Computed values

[DFT (PBE)] Ge2N4Sn (space group Pm, No. 6), -0.75% uniaxial strain along [100]: longest center-to-vertex distance in the Sn coordination polyhedron = 2.055 Å, average lateral strain = 0.195 %
[DFT (PBEsol)] Au6GeSn (space group Pmm2, No. 25), -2.4% biaxial strain in the (001) plane: longest center-to-vertex distance in the Sn coordination polyhedron = 3.007 Å, perpendicular strain ε⊥ along the (001) normal = 3.754 %
[DFT (PBEsol)] Ag3Cu3Sn2 (space group Pm, No. 6), -1.6% uniaxial strain along [001]: longest center-to-vertex distance in the Sn coordination polyhedron = 3.016 Å, average lateral strain = 0.596 %
[rev-vdW-DF2] β-stannous selenide (space group Cmcm, No. 63), -0.8% biaxial strain in the (010) plane: longest center-to-vertex distance in the Sn coordination polyhedron = 3.002 Å, perpendicular strain ε⊥ along the (010) normal = 0.196 %